Computed values

When HgZn7SeTe7 (Pm) is calculated with r²SCAN, the conduction-band effective mass is 0.13 m_e.

When La2SSe2 (P-6m2) is calculated with LDA, the conduction-band effective mass is 0.88 m_e.